Crystal & Symmetry & Case & Method & Density of states within about 0.2 eV of the Fermi energy [states/eV per atom] \\
\hline
ThCu$_{2}$Ge$_{2}$ (thorium copper germanide) & I4/mmm & (100) facet, 4.1 Å thick film & r²SCAN & 0.519 \\
WMo$_{2}$C$_{3}$ (tungsten molybdenum carbide) & P$\bar{6}$m2 & - & r2SCAN+SOC & 0.178 \\